compound  symmetry  method  result
Mn₂O₈PbSn  Cmmm  HSE06  maximum absolute local magnetic moment on Mn (atomic-sphere integration) 2.69 μB
Ba5(BO3)3Cl  C2221  r2SCAN  mean net atomic charge of Ba from Bader analysis 1.61 e; mean net atomic charge of B from Bader analysis 2.38 e; mean net atomic charge of O from Bader analysis -1.60 e; mean net atomic charge of Cl from Bader analysis -0.81 e